DFT results

crystal	symmetry	theory	result
tetragonal K<sub>2</sub>BiPaO<sub>6</sub>	#123	r2SCAN meta-GGA	density ρ 6.53 g/cm^3; E<sub>compound</sub> − E<sub>competing</sub> phases 41 meV atom⁻¹; cohesive energy E<sub>c</sub> 5.03 eV per atom; DOS(E<sub>F</sub>) 0.04 per eV per atom
orthorhombic CsRbLiPO<sub>4</sub>	#62	r2SCAN meta-GGA	magnetic moment 0.00 μ_B/atom
DyIn3O6	Ia-3	r2SCAN meta-GGA	density ρ 7.36 g/cm^3; E<sub>compound</sub> − E<sub>competing</sub> phases 43 meV atom⁻¹
BaHfZrOs3PdAl2	Pmmn	GGA-PBEsol	formation energy -0.51 eV per atom
Ruddlesden-Popper Sr<sub>3</sub>Fe<sub>2</sub>O<sub>6</sub>	#139	r²SCAN+U, at 300 K with vibrations	atomic volume at room temperature with phonon contributions (r2SCAN+U) 14.03 Å³ per atom
(100) monoclinic lithium ditellurite surface	#14	r2SCAN meta-GGA	γ<sub>surf</sub> 0.08 J/m2
B2Po2O7	C2/m	GGA-PBEsol	magnetic moment 0.00 μ_B/atom
tetragonal MgBe<sub>3</sub>Te<sub>4</sub>	#121	r²SCAN+rVV10	V/N 25.0 Å³ per atom